First-principles data

Al2PAs (R3m) by DFT (PBE) → m_e* 0.33 m₀
SnSiO4 (I-4), +1% biaxial strain in the (110) plane, other dimensions held by DFT (PBEsol) → m_e* 0.61 m₀
Ga3AlP3Sb (Pmm2) by rSCAN (remark: doubtful) → m_e* 0.19 m₀
LiAgF2 (Cm), -2.4% uniaxial strain along [100], other dimensions held by AM05 → m_e* 0.75 m₀
PbSiC2 (P-4m2) by DFT-LDA → m_e* 0.29 m₀
MgCu2SnS4 (I-4), +1.5% uniaxial strain along [001], other dimensions held by PBE+D3(BJ) → m_e* 0.12 m₀
MoS2, 2D sheet, strained -1.2% along both in-plane axes by GLLB-SC → m_e* 0.46 m₀
Rb2Se3 (Cmc2_1), uniaxial strain ε = -0.75% along [010] by vdW-DF-C09 → m_e* 0.52 m₀
Hf3ZrO8 (C2/c) by RPBE → m_e* 0.92 m₀
CdSn3O4 (P4mm) by r2SCAN+D3(BJ) → m_e* 0.92 m₀
WMo3S8, 2D sheet, uniaxially strained by +4.5% along a shortest lattice vector by GFN1-xTB (tight binding) → m_e* 0.51 m₀
In3GaP4 (R3m), uniaxial strain ε = +1.5% along [0001] by DFT-LDA → m_e* 0.05 m₀
InGaAlP3 (Cm) by DFT (r2SCAN) (remark: doubtful) → m_e* 0.36 m₀
RbLiS2 (P3m1) by DFT (PBEsol) → m_e* 0.72 m₀
In2Al5N7 (I-4m2) by DFT (PBEsol) → m_e* 0.24 m₀
spinel MnGa2O4 by MS2 → m_e* 0.25 m₀